With PBEsol, we obtain for a (11-20)-oriented rhombohedral CuAl$_{3}$ surface (No. 166) (7.0 Å film) an electronic DOS in a window of about ±0.2 eV centered on the Fermi energy of 0.364 states/eV per atom. Calculations on trigonal CaMg$_{2}$Hf$_{9}$N$_{3}$ (No. 164) with AM05 yield an electronic DOS in a window of about ±0.4 eV centered on the Fermi energy of 0.611 states/eV per atom.